DFT results

Formula, Space group, System, Functional, Result, lab value
CaCu2Al intermetallic, R-3m, -, WC, D(E) averaged from about 0.2 eV below to about 0.2 eV above EF 0.431 states/eV per atom; mean Fermi speed 7.431 10⁵ m/s, -
TiO2, Pmn21, on the lattice of HfO2, HSE06+BSE, binding energy Eb of the lowest-energy direct exciton 0.387 eV; E_opt (first bright exciton) 3.168 eV; n_BSE(589 nm) 2.907, "unstrained TiO2 (anatase, I41/amd): refractive index 2.52 (powder, pigment); unstrained TiO2 (rutile, P42/mnm): exciton binding energy 4 meV (1.6 K, approximate, 1s exciton peak below main edge, wavelength-modulated optical absorption)"
lanthanum cobalt silicide (LaCo2Si), R-3m, -, PBEsol, bulk modulus 99 GPa, -
WPd3Cu2 intermetallic, P4/mmm, -, HSE06, mean atomic volume 14.0 Å^3/atom, -